Simulation summary

ωB97X-D3(BJ) run on the gas-phase ligand exchange RuF5 + SiH2Cl2 → RuHF4 + SiHCl2F finished: distance between the Ru and F atoms of the reacting bond in the first reactant = 1.83 angstrom, BO_Mayer(Ru–F) of the reacting bond in reactant 1 = 0.89, Hirshfeld charge of Ru in the first reactant = 1.02 e, r(Si-H) for the reacting bond of reactant 2 = 1.47 angstrom, Mayer bond order of the reacting Si-H bond in the second reactant = 0.94, Hirshfeld charge on Si in the second reactant = 0.35 e
ωB97X-D3(BJ) run on gas-phase adduct of RuF5 with SiH4 preceding the silylation step that forms Ru(SiH3)F4 and HF, spin multiplicity 4 finished: Ru-F internuclear distance for the bond broken in going from reactants to products = 1.83 angstrom, bond order (Mayer) of the Ru–F bond broken on going from reactants to products = 0.88, H-Si internuclear distance for the bond broken in going from reactants to products = 1.55 angstrom, bond order (Mayer) of the H–Si bond broken on going from reactants to products = 0.57, distance between the Ru and Si atoms that become bonded in the reaction = 3.02 angstrom, Mayer bond order (MBO) of the Ru–Si bond created during the reaction = 0.22
ωB97X-D3(BJ) run on gas-phase abstraction reaction of RuOF4 with CH3 to give RuOF3 and CH3F finished: distance between the Ru and F atoms of the reacting bond in the first reactant = 1.83 angstrom, BO_Mayer(Ru–F) of the reacting bond in reactant 1 = 0.83, Hirshfeld charge of Ru in the first reactant = 1.00 e
ωB97X-D3(BJ) run on gaseous RuF(CO)2⁺, singlet, cation of: dicarbonylfluororuthenium (remark: a ground state's spin is unsure) finished: d(Ru–F) = 1.838 angstrom, distance from the ruthenium centre to a ligand carbon atom = 1.870 angstrom, angle subtended at Ru by two C atoms = 89 degrees, angle C-Ru-F = 98 degrees
ωB97X-D3(BJ) run on pre-reaction complex for the gas-phase abstraction reaction RuOF4 + CH3 → RuOF3 + CH3F, calculated as a doublet finished: Ru-F internuclear distance for the bond broken in going from reactants to products = 1.84 angstrom, bond order (Mayer) of the Ru–F bond broken on going from reactants to products = 0.83, distance between the C and F atoms that become bonded in the reaction = 2.88 angstrom, Mayer bond order (MBO) of the C–F bond created during the reaction = 0.00
ωB97X-D3(BJ) run on vapor-phase conversion of RuF5 and BH3 into RuHF4 and BH2F by exchange of ligands finished: distance between the Ru and F atoms of the reacting bond in the first reactant = 1.83 angstrom, BO_Mayer(Ru–F) of the reacting bond in reactant 1 = 0.89, Hirshfeld charge of Ru in the first reactant = 1.02 e, r(B-H) for the reacting bond of reactant 2 = 1.20 angstrom, Mayer bond order of the reacting B-H bond in the second reactant = 0.98, Hirshfeld charge on B in the second reactant = 0.18 e
ωB97X-D3(BJ) run on gaseous RuF2⁺, quartet, cation of: ruthenium difluoride finished: distance from the ruthenium centre to a ligand fluorine atom = 1.790 angstrom, angle subtended at Ru by two F atoms = 180 degrees
ωB97X-D3(BJ) run on gas-phase reaction Ru(cyclo[CHCHCHCHN])(EtCp) + SiF(OSiH3)3 → Ru(EtCp)F + Si(OSiH3)3(cyclo[NCHCHCHCH]), second reactant: a molecular model of a fluoride; surface modeled: silica finished: length of the newly formed Ru–F bond in the first product = 1.91 angstrom, MBO of the newly formed Ru–F bond in product 1 = 0.64, Hirshfeld charge of Ru in the first product = 0.38 e
ωB97X-D3(BJ) run on gaseous RuFCl, name: chlorofluororuthenium finished: d(Ru–F) = 1.883 angstrom, d(Ru–Cl) = 2.232 angstrom, angle Cl-Ru-F = 180 degrees
ωB97X-D3(BJ) run on gas-phase reaction Ru(C2H5)Cp(CO)2 + SiF(OSiH3)3 → RuCpF(CO)2 + Si(OSiH3)3(CH2CH3), second reactant: a molecular model of a fluoride; surface modeled: silica finished: length of the newly formed Ru–F bond in the first product = 2.00 angstrom, MBO of the newly formed Ru–F bond in product 1 = 0.72, Hirshfeld charge of Ru in the first product = 0.38 e, new Si–C bond length in the second product = 1.84 angstrom, Mayer bond order between the newly bonded Si and C atoms in the second product = 1.16, Hirshfeld atomic charge of silicon at the reaction centre in the second product = 0.56 e
ωB97X-D3(BJ) run on gaseous RuFCl3⁺, doublet, cation of: trichlorofluororuthenium finished: d(Ru–F) = 1.766 angstrom, minimum Ru–Cl distance between central atom and ligand = 2.105 angstrom, center-to-ligand d_max(Ru–Cl) = 2.117 angstrom, smallest Cl–Ru–Cl bond angle = 101 degrees, widest Cl–Ru–Cl angle = 105 degrees, smallest Cl–Ru–F valence angle = 110 degrees
ωB97X-V run on the product complex of the gas-phase ligand exchange RuF5 + AlH3 → RuHF4 + AlH2F, quartet (remark: a structure keeps a stray imaginary mode) finished: Ru-F internuclear distance for the bond broken in going from reactants to products = 3.88 angstrom, bond order (Mayer) of the Ru–F bond broken on going from reactants to products = 0.00, Al-H internuclear distance for the bond broken in going from reactants to products = 3.43 angstrom, bond order (Mayer) of the Al–H bond broken on going from reactants to products = 0.00, distance between the Ru and H atoms that become bonded in the reaction = 1.53 angstrom, Mayer bond order (MBO) of the Ru–H bond created during the reaction = 0.97